cubic aluminum arsenide, (Si_Al–Te_As) defect complex, net charge 0 e / DFT (r2SCAN) (remark: such values missed their lab check, which had only other elements; one k-point can split like atoms by about 0.3 eV) / Al 2p ΔBE (initial state, defective minus perfect crystal, 3-atom average at 3.9 Å from the defect center) 0.15 eV / Al 2p ΔBE (initial state, defective minus perfect crystal, 2-atom average at 4.0 Å from the defect center) 0.07 eV / Al 2p ΔBE (initial state, defective minus perfect crystal, 3-atom average at 4.2 Å from the defect center) -0.11 eV
wurtzite aluminum nitride (space group P6₃mc), (O_N–Zr_Al) defect complex, net charge -2 e / DFT (r2SCAN) (remark: such values missed their lab check, which had only other elements) / initial-state Al 2p ΔBE referenced to the defect-free host (1 atom, distance to defect center 2.0 Å, algebraic minimum over 2 nonequivalent sites at that distance) -1.07 eV / Al 2p BE(defective) − BE(pristine), initial state only, single atom, higher-valued of 2 kinds of site at 2.0 Å from the defect centre -0.85 eV / defect-induced change in the 2p binding energy of one aluminum atom 2.5 Å from the center of the defect (initial-state model, relative to the perfect crystal) -1.25 eV / defect-induced change in the 2p binding energy of one aluminum atom 2.9 Å from the center of the defect (initial-state model, relative to the perfect crystal) -0.81 eV / initial-state Al 2p ΔBE referenced to the defect-free host (1 atom, distance to defect center 3.1 Å, algebraic minimum over 2 nonequivalent sites at that distance) -0.98 eV / Al 2p BE(defective) − BE(pristine), initial state only, single atom, higher-valued of 2 kinds of site at 3.1 Å from the defect centre -0.70 eV